According to r²SCAN on HSE06 geometries, N on O's site next to a vacancy of O in MgO (space group Fm-3m) (charge +2, spin 1/2, about C2 symmetry, nucleus: O with 6 Mg at 2.06 to 2.18 Å, 2.89 Å from the atom with the most spin, mean of 2 alike) has a quadrupole coupling eQVzz/h of ¹⁷O of -0.71 MHz and a net spin on the atom (in its Voronoi cell) of 0.028 electrons.
At the DFT-HSE06 level, the La–Si complex (La_Zr–Si_Zr) in monoclinic zirconia (space group P2₁/c, monoclinic) (charge 0, spin 1/2, about C1 symmetry, nucleus: Zr with 7 O at 2.03 to 2.24 Å, 2.22 Å from the atom with the most spin) (remark: a lower, rearranged state exists) shows a quadrupole coupling eQVzz/h of ⁹¹Zr of 29.8 MHz, a field-gradient asymmetry η of 0.70, a net spin on the atom (in its Voronoi cell) of -0.008 electrons, a net s spin on the atom (in its PAW sphere) of -0.002 electrons, a net p spin on the atom (in its PAW sphere) of -0.001 electrons and a net d spin on the atom (in its PAW sphere) of -0.006 electrons.
At the DFT-HSE06 level, Sc on Si's site next to vanadium (V, which isn't a vacancy) on Si's site in 4H-SiC (space group P63mc) (4H polytype, charge -1, spin 1/2, on the quasi-cubic site of Si and the quasi-cubic site of Si, about C1 symmetry) shows a net spin on all the C atoms of -0.08 electrons, a net spin on all the Sc atoms of -0.01 electrons, a net spin on all the Si atoms of 0.06 electrons and a net spin on all the V atoms of 1.02 electrons.
According to rev-vdW-DF2, an ordered monolayer of the carboxylic acid C19H38O2 (R-COOH → RCOO* + H*, R = octadecyl, H* on a surface anion) on pristine α-Al₂O₃(11̄02) (4.11 molecules per square nanometre, with 1 in the computational cell) has a number of gauche bonds in the tails of 0 per cell, a mean number of bonds to the surface of 2 per molecule and a mean bond length from the molecule's O to the surface's Al of 1.92 Å.
At the harmonic transition-state theory on rev-vdW-DF2 level, Al(C₂H₅)₃* → Al(C₂H₅)₂* + C₂H₅* on C₂H₅-precovered, Al-terminated θ-CuAl₂(001) (6.2 C₂H₅/nm²) (slab cell with a surface area of 1.46 nm²) (remark: this method missed its lab check on clean surfaces' barriers; the surface itself rearranges; the layer has a lower arrangement that the search missed; the layer rearranges into a higher form than its reference, and a lower one may exist; may be too fast, as any rise to the separated fragments isn't counted) shows a log10 of the forward rate constant in s⁻¹ (200 °C) of -15.7, a log10 of the forward rate constant in s⁻¹ (300 °C) of -11.5 and a log10 of the forward rate constant in s⁻¹ (400 °C) of -8.5.
According to HSE06 at r²SCAN's lattice, the Cd–Si complex (Cd_Ga–Si_Ga) in gallium phosphide (charge 0, Cs symmetry, local vibrational mode: the 2nd highest of 3) has a harmonic wavenumber (64-site cell, one k-point) of 469 cm-1.
According to DFT-HSE06, an O vacancy near the interface of HfO2/SiO2 on Si(001) (model 2) (1.1 Å into the amorphous HfO2 from interface 3, the second interface of SiO2 with HfO2, at a site bonded to 2 Hf + 1 Si, Fermi level at the VBM of Si, against O2 molecules) (remark: one site in one model; includes a wider rearrangement of the stack; not converged with the cell's size; a lower structure may be missing; not checked against measurements) has a formation energy (charge +2) of 4.12 eV.
According to DFT-r2SCAN, Cl diffusion along the coincidence interface of Ir(111) with N-terminated wurtzite AlN(000-1) (lattices matched 4:3 by surface cells, in-plane rotation 30°, AlN lattice strained to fit by 1% and 1%) (remark: this method missed its lab check; an idealized interface) has a segregation energy from its most stable site in bulk Ir (negative if bound) of -2.68 eV.
At the PBEsol on r²SCAN geometries level, dissolved Zn in Nb (space group Im-3m) (remark: the same calculation in r2SCAN missed its lab check) shows an equilibrium activation energy of diffusion as an interstitial, from its most stable site of 3.29 eV.
At the DFT-r2SCAN level, cubic cadmium telluride (space group F4̄3m, cubic) (under uniaxial compression along [111], all other stress components relaxed) shows a volume change (at 0.8% compressive strain) of -0.3 %, a volume change (at 2% compressive strain) of -0.9 %, a volume change (at 4% compressive strain) of -1.7 %, a volume change (at 6% compressive strain) of -2.6 %, a volume change (at 8% compressive strain) of -3.5 % and a volume change (at 10% compressive strain) of -4.4 %.
According to PBEsol on r²SCAN+rVV10 geometries, a polar o-phase (Pca21) HfO₂ (001) film with 6 layers of metal ions and vacuum on both sides (polar direction [001], H₂O taken up on top and bottom (3 each per 26 Å² cell), faces identified by the polarization of the freshly cut slab) (remark: not checked against measurements; the film left that phase as it relaxed, and what it became depends on the search) has an excess energy per surface area (mean of both faces, relative to the crystal and free H2O at 0 K) of -0.608 J/m² and an energy relative to the bulk monoclinic (P21/c) phase and free H2O at 0 K of -105.8 meV per cation.
According to G0W0 from r²SCAN + r²SCAN relaxation energies, Pt on the Si site (Pt_Si) in hafnon (hafnium silicate) (remark: spin-orbit coupling matters here, and is left out; less sure for a partly filled d or f shell; an unsure finite-size correction; the host's gap may be too narrow; not converged with the cell's size; not checked against measurements) has a transition level above valence band (-2/-4) of 5.48 eV.
According to DFT-HSE06, Al on Si's site next to F on O's site in ZrSiO4 (space group I41/amd) (in its lowest form at each charge) (remark: not checked against measurements) has a transition level above valence band (0/-1) of 6.16 eV, a pressure coefficient of the transition level's height above the valence band (0/-1) of 33 meV/GPa and a pressure coefficient of the transition level's depth below the conduction band (0/-1) of -5 meV/GPa.
According to LAK on r²SCAN geometries, F-43m BAs with [Si_As] = 2.3×10²¹ cm⁻³ (6.25% of As sites) (neutral dopants arranged periodically, fixed undoped r2SCAN cell, without spin-orbit interaction) (remark: not checked against measurements) has a calculated band gap of the undoped host of 1.714 eV.
According to BEEF-vdW on rev-vdW-DF2 geometries, an ordered monolayer of the phosphonic acid C10H6F17O3P (R-PO(OH)2 → RPO3* + H2, R = 1H,1H,2H,2H-perfluorodecyl) on bare Au(111) (3.43 molecules per nm², 1 per cell) (remark: this kind of calculation missed its lab check; such changes were mostly too negative; without the herringbone reconstruction) has a change in work function on coating of 2.22 eV.
According to BEEF-vdW on rescaled rev-vdW-DF2 geometries, subsurface N_i below the stepped Mo(321) surface (nitrogen overlayer of 10.8 atoms/nm² (6 per cell), most loosely bound atom at its most stable interstitial site 2.15–4.3 Å deep, others left adsorbed) (remark: the same calculation in rev-vdW-DF2 missed its lab check on pure metals; a whole plane shifted sideways, so it may depend on the slab's size) has an energy relative to N on the surface of 1.25 eV.
According to PBEsol on r²SCAN geometries, interstitial Ag in H-free amorphous SiOC at 9% C (charge q = -1, E_F − E_VBM = E_g/2, mean of the per-cell minimum-energy sites) (remark: not checked against measurements; the glass is a bond-switching model) has a solution energy (against bulk Ag) of 3.00 eV and a solution energy (against a free Ag atom) of -0.09 eV.
According to PBEsol ΔSCF on r²SCAN+rVV10 geometries, a C atom (bonded to 3 H and C; one of 2 alike) of intact adsorbed AlMe2(OiPr) on Si(100)-(2×1), with one NH2 and one H on each dimer, and every NH2 on the same side of the row (coverage 0.85 per nm²) (remark: its lab check passed, but had no case like this) has a core-level C 1s binding energy (from the vacuum level of the adsorbate-free surface, calibrated to one measured line) of 288.78 eV.
According to TASK, C-on-Si substitution near the SiO₂/4H-SiC interface in polar-face model 3 (SiO₂/4H-SiC(0001) (Si face) interface 1, site in the 4H-SiC 3.2 Å from the interface, 4 C neighbours) (remark: one site in one model; one charge is only metastable; the same calculation in HSE06 missed its lab check) has a transition level above valence band of 4H-SiC (+1/0) of -0.12 eV.
According to LAK on r²SCAN geometries, an H atom (neighbours Zn at 1.66 Å (which has 2 O), In at 1.79 Å (5 O); nearest O at 2.62 and 2.64 Å) at an O vacancy with one H 3.0 Å away (charge 0; as H on metal; the missing O was bonded to 2 In and 2 Zn; the metals nearest to the vacant site are In at 1.8 Å, Zn at 2.1 Å, Zn at 2.1 Å, Zn at 2.5 Å and Zn at 3.4 Å) in amorphous 2:1:3 indium-gallium-zinc oxide (remark: a learned potential made the glass; the structure isn't a minimum in HSE06; this form is never the stable one in HSE06) has a net s spin on the atom (in its PAW sphere) of 0.005 electrons.
At the LAK on r²SCAN geometries level, an O atom (bonded to 2 In and 2 Zn; 3.13 Å from the defect) at an O vacancy (charge 0; the missing O was bonded to 3 In and 1 Zn; nearest metals In at 2.0 Å, In at 2.1 Å, Zn at 2.5 Å, In at 2.7 Å and Zn at 2.9 Å) in amorphous 3:1:1 indium-gallium-zinc oxide (remark: such values missed their lab check; a learned potential made the glass; it may ionize in a larger cell) shows a quadrupole coupling C_Q of ¹⁷O of -2.31 MHz.
At the r²SCAN-D4//ωB97X-D3(BJ) level, the gas-phase proton-transfer reaction WBr₄Cl + HCl → WBr₃Cl₂ + HBr (remark: the same calculation in ωB97M-V missed its lab check on transition metals' reaction enthalpies; strong spin-orbit coupling is left out) shows a reaction enthalpy at 298 K of 1.1 kJ/mol.
At the transition-state theory on rev-vdW-DF2//r²SCAN+rVV10 level, the reaction Cl* + H* → HCl(g) (recombinative desorption) at neighbouring atoms of two dimers in one row (Si-Cl and Ge-H) on otherwise H-covered Si0.75Ge0.25(001)-2×1, strained to the lattice of Si (−1.0%) (2.36 nm² cell) (remark: r2SCAN+rVV10 missed its lab check on barriers; a lower path may exist; one random arrangement of the alloy; the saddle may be that of another motion) shows a log10 of the rate constant of crossing the barrier in s⁻¹ (400 °C) of -3.9, a log10 of the rate constant of crossing the barrier in s⁻¹ (600 °C) of 0.4, a log10 of the rate constant of crossing the barrier in s⁻¹ (800 °C) of 3.1 and a log10 of the rate constant of crossing the barrier in s⁻¹ (1000 °C) of 4.9.
At the rev-vdW-DF2 level, the reaction Rh(EtCp)(chd)* → Rh(EtCp)* + chd* on Rh(211) precovered with 1.1 (EtCp) per nm² (1.78 nm² cell, chd: 1,3-cyclohexadiene) (remark: this method missed its lab check on clean surfaces' barriers; an adsorbate's ring lies on the surface, and has nearly left its metal; DFT didn't follow the whole path) shows an activation barrier from the adsorbed reactant of 0.26 eV.